Simulation summary

* near-interfacial H_i defect in an a-Al2O3/a-Si3N4 stack, depth of 4.0 Å in amorphous Si3N4 from interface 2, 1 N neighbor(s) in charge state +1, 1 N neighbor(s) in charge state -1: HSE06 (remark: one site in one model; the H stays a proton, with its electrons on the stack's own atoms; this method missed its lab check) isotropic N-14 hyperfine coupling of the atom with the most spin (charge state 0) 24.7 MHz
* orthorhombic Hf0.5Zr0.5O2 between W(001) electrodes, O atom (bonded to 2 W at 2.05 to 2.18 Å and 2 Hf at 2.14 to 2.21 Å; 3.9 Å from the defect's centre; 1.6 Å into the orthorhombic Hf0.5Zr0.5O2 from the electrode's outer plane that the polarization points towards) at F on O's site (2.1 Å into the orthorhombic Hf0.5Zr0.5O2 from the electrode's outer plane that the polarization points towards) in a stack: LAK ΔSCF on r2SCAN geometries (remark: atoms' shifts narrowly missed their lab check; one small model of the interface; the shift's zero is unsure by a few tenths of an eV) core-level O 1s binding-energy shift (relative to the mean line 3 to 5.5 Å from the metal in the orthorhombic Hf0.5Zr0.5O2 without the defect) -0.03 eV
* C-type Y2O3, pair made of an O self-interstitial and an O self-interstitial (O_i–O_i), charge -1, spin 1/2, about C1 symmetry, nucleus: O with 1 O at 2.22 Å and 4 Y at 2.26 to 2.39 Å, part of the defect and with the most spin: HSE06 (remark: this charge is never the stable one) isotropic ¹⁷O hyperfine coupling a -63.4 MHz, axial ¹⁷O hyperfine coupling b (A∥ = a + 2b) -89.5 MHz, quadrupole coupling eQVzz/h of ¹⁷O -10.9 MHz, field-gradient asymmetry η 0.09, net spin on the atom (in its Voronoi cell) 0.571 electrons, net s spin on the atom (in its PAW sphere) 0.012 electrons
* SiHCl2 adsorbed on Si-terminated tetragonal WSi2(112) precovered with 4.8 CH3 per nm², 1.24 nm² of surface per periodic cell: rev-vdW-DF2 (remark: the surface itself rearranges; the layer rearranges into a higher form than its reference, and a lower one may exist) net Bader charge on the adsorbate -0.41 e, work function change on adsorption 0.51 eV, highest harmonic wavenumber of the adsorbate 2064 cm-1
* Co1 Si1 (#198), B20 structure, relaxed tension in the [111] direction: r2SCAN transverse strain (along [2-1-1], at 1% tensile strain) -0.3 %, transverse strain (along [2-1-1], at 2.5% tensile strain) -0.6 %, transverse strain (along [2-1-1], at 5% tensile strain) -1.3 %, transverse strain (along [2-1-1], at 7.5% tensile strain) -1.8 %, transverse strain (along [2-1-1], at 10% tensile strain) -2.4 %, transverse strain (along [2-1-1], at 12.5% tensile strain) -3.0 %
* P on Si's site with added H near the interface of Al2O3 on Si(001), 3.2 Å into the Si from interface 1, the upper (001) face of Si against Al2O3: r2SCAN (remark: one site in one model; one charge is only metastable; the passivant doesn't stay bonded at the defect; the same calculation in HSE06 missed its lab check) transition level above valence band of Si (+2/+1) -0.10 eV, transition level above valence band of Si (+2/0) -0.12 eV, transition level above valence band of Si (+1/0) -0.13 eV
* wurtzite ZnO(10-10) face after fluorination to 11.9 F atoms per nm², F atom (in ClF; bonded to Cl) of reacted ClF3 (split into ClF2 (on O and Zn) and F (on Zn)), surface concentration Γ = 0.75 nm⁻²: r2SCAN ΔSCF on r2SCAN+rVV10 geometries (remark: not checked against measurements; the surface is metastable, as it has a lower form; other products may be lower; less sure, as electrons probably drifted into a level that the hole pulls down) core-level F 1s binding-energy shift (relative to F bonded to Cl in gaseous ClF3, a mean over 3 such atoms) -0.39 eV, final-state (screening) part of the F 1s shift (relative to F bonded to Cl in gaseous ClF3, a mean over 3 such atoms) -2.30 eV
* baddeleyite-type HfO2, pair made of a S-for-O substitution and a Sr-for-Hf substitution (S_O–Sr_Hf), charge -1, spin 1/2, on the O site with 3 Hf at a mean 2.08 Å, about C1 symmetry, nucleus: O with 3 Hf at 2.09 to 2.15 Å, 2.56 Å from the atom with the most spin: PBEsol on HSE06 geometries (remark: this charge is never the stable one) isotropic ¹⁷O hyperfine coupling a -8.14 MHz, axial ¹⁷O hyperfine coupling b (A∥ = a + 2b) -7.42 MHz, net spin on the atom (in its Voronoi cell) 0.048 electrons
* near-interfacial O_i defect in an a-HfO2/a-InGa3Zn2O8 stack, in a-InGa3Zn2O8, 1.1 Å from interface 1, nearest neighbours 1 Hf + 1 O (q = +2) and 1 Ga + 1 Hf + 1 In (q = -2): HISS (remark: one site in one model; the same calculation in HSE06 missed its lab check) transition level above valence band of amorphous InGa3Zn2O8 (+2/+1) 1.95 eV, transition level above valence band of amorphous InGa3Zn2O8 (+1/0) 1.74 eV
* Mg_6 on clean InP(110), lowest total energy among the structures sampled, no cluster-surface reaction: HSE06+D3(BJ)//r2SCAN+rVV10 (remark: the same calculation in r2SCAN+rVV10 missed its lab check; a larger cell may hold a lower, longer shape; rests on an intact structure that is metastable against reacting with the surface; the flat form isn't level) energy to split into adsorbed clusters of 4 and 2 atoms 1.36 eV
* polar orthorhombic ZrO2 (space group Pca2₁), (101) film, -2% biaxial strain, homogeneous switching with exchange of the polar and spacer layers: HSE06 on r2SCAN+rVV10 geometries (remark: not checked against measurements; may be too low, as this method's own top may lie elsewhere) switching barrier 23.2 meV per formula unit
* stibnite Sb2S3, Si-for-Sb substitution (Si_Sb), Wyckoff 4c, CN = 5 (S), d_avg = 2.70 Å: r2SCAN+rVV10 with HSE06 band edges (remark: this method missed its lab check on levels) zero phonon line (hole capture at charge -1) 1.19 eV, relaxation energy (hole capture at charge -1) 0.63 eV, mean phonon energy (hole capture at charge -1) 29 meV, lower bound on the Huang Rhys factor (hole capture at charge -1) 22.0, classical barrier to nonradiative capture (hole capture at charge -1) 0.12 eV, emission width at 300 K (hole capture at charge -1) 0.45 eV
* gas-phase reaction HfCl4 + SiH3OSiOSiH3 → Hf(SiCl(OSiH3)2)Cl3, second reactant: a molecular model of a twofold Si, which is a silylene; surface modeled: silica: ωB97X-D3(BJ) (remark: the new group bends back onto the metal, which a surface may not allow) zero-point contribution to the reaction enthalpy 5.5 kJ/mol
* β-ZrF4(100) with one ZrF4 adunit, reaction Zr* + 4 F* + 4 CH3OH(g) → Zr(OCH3)4(g) + 4 HF(g) at the added Zr atom (originally bonded to 6 F), simulation cell with a 1.54 nm² cross-section parallel to the surface: rev-vdW-DF2//r2SCAN+rVV10 (remark: r2SCAN+rVV10 missed its lab check on which materials etch) overall reaction energy per atom removed 3.15 eV
* H-covered Ge(001)-2×1, strained by −1.5% in its plane, reaction H* + H* → H2(g) (recombinative desorption) at neighbouring atoms of two dimers in one row (Ge-H and Ge-H), 2.48 nm² cell: RPBE//r2SCAN+rVV10 (remark: not checked against measurements) reaction energy (to the separated products) 1.08 eV, reaction energy (to the adsorbed products, before desorption) 1.32 eV, desorption energy of the gaseous product -0.24 eV
* beta-Ga2O3 (C2/m), K on Ga's site, charge -1, spin 1/2, on the Ga site with 6 O at a mean 2.00 Å, about C1 symmetry, nucleus: Ga with 4 O at 1.83 to 1.85 Å, 2.91 Å from the atom with the most spin: DD-PBE0 on HSE06 geometries (remark: this charge is never the stable one) quadrupole coupling eQVzz/h of ⁶⁹Ga 13.5 MHz, net spin on the atom (in its Voronoi cell) -0.003 electrons
* C1 Zr1 (#225), dissolved Pd, rich limits from the elemental reference phases or the onset of spontaneous vacancy formation, neglecting secondary compound phases: PBEsol on r2SCAN geometries (remark: not checked against measurements) equilibrium activation energy of diffusion as an interstitial, from its most stable site (Zr-rich) 5.54 eV, equilibrium activation energy of diffusion as an interstitial, from its most stable site (C-rich) 4.57 eV
* gaseous Pt(CO)3(NMe3), name: tricarbonyl(trimethylamine)platinum: binary-encounter-Bethe (BEB) theory on Hartree-Fock orbitals with an ωB97M-V threshold (remark: not checked against measurements) total electron-impact ionization cross section at 50 eV 21.4 Å², total electron-impact ionization cross section at 70 eV 23.4 Å², total electron-impact ionization cross section at 100 eV 23.5 Å², total electron-impact ionization cross section at 200 eV 19.5 Å², total electron-impact ionization cross section at 500 eV 11.9 Å², total electron-impact ionization cross section at 1000 eV 7.33 Å²
* SrZrO3 perovskite with 2 Ta on Zr sites and 1 strontium vacancy per 8 f.u., most favorable arrangement found, cell and ions relaxed, space group P1, pseudo-cubic axes with a ≤ b ≤ c, monodomain fixed-strain response at 0 K: r2SCAN+rVV10 with PBEsol's Born charges and ε∞ (remark: not checked against measurements; the cell is polar, so this may be a frozen ferroelectric's response) permittivity between fields of ±1 MV/cm (along b) 42.4, polarization induced by 1 MV/cm (along b, in the stiffer sense) 3.64 μC/cm², energy density stored at 1 MV/cm (along b, in the stiffer sense) 1.81 J/cm³, polarization induced by 1 MV/cm (along b, in the softer sense) 3.69 μC/cm², energy density stored at 1 MV/cm (along b, in the softer sense) 1.85 J/cm³
* (100) TiO2/GeO2 SL (anatase), alternating layers 2 and 2 cation planes thick, mechanically free: HSE06 on r2SCAN+rVV10 geometries (remark: not checked against measurements) energy relative to 0.5 anatase TiO2 + 0.5 rutile GeO2 143.7 meV per formula unit
* CH2CH(ads) → C2H2(ads) + H(ads) on the Ir(100) surface: harmonic transition-state theory on rev-vdW-DF2 (remark: this method missed its lab check on barriers) log10 of the forward rate constant in s⁻¹ (200 °C) 10.6, log10 of the forward rate constant in s⁻¹ (300 °C) 11.0, log10 of the forward rate constant in s⁻¹ (400 °C) 11.4, log10 of the backward rate constant in s⁻¹ (300 °C, per site at unit coverages) 4.0
* C (Fd-3m), Se on C's site, charge -1, spin 1/2, about Cs symmetry, nucleus: C with 4 C at 1.52 to 1.56 Å, 2.56 Å from the atom with the most spin: r2SCAN on HSE06 geometries (remark: this charge is never the stable one; probably depends on the cell's size; in a test radical the isotropic part was over 25% off the all-electron value) isotropic ¹³C hyperfine coupling a 35.4 MHz, axial ¹³C hyperfine coupling b (A∥ = a + 2b) 0.49 MHz
* P42/nmc tetragonal Hf0.5Zr0.5O2:N (3.12% of anion sites) with charge-compensating V_O (1.56% of O sites), in-plane cell vectors of the polar phase's (111) plane scaled by +2% biaxial strain, own orientation of lowest energy, one special quasi-random Hf16Zr16O61N2 cell: PBEsol (remark: not checked against measurements; the tetragonal cell is distorted, and is tetragonal only on average) mean optical permittivity 5.41
* gaseous TiCl4(OH2), name: aquatetrachlorotitanium: G0W0@ωB97X-D3(BJ)//ωB97X-D3(BJ) (remark: not checked against measurements) binding energy of occupied level 7 (counted from the highest, with levels of like energy grouped) 13.2 eV, binding energy of occupied level 8 (counted from the highest, with levels of like energy grouped) 13.6 eV, binding energy of occupied level 9 (counted from the highest, with levels of like energy grouped) 14.9 eV, binding energy of occupied level 10 (counted from the highest, with levels of like energy grouped) 16.9 eV, binding energy of occupied level 11 (counted from the highest, with levels of like energy grouped) 20.6 eV, binding energy of occupied level 12 (counted from the highest, with levels of like energy grouped) 24.8 eV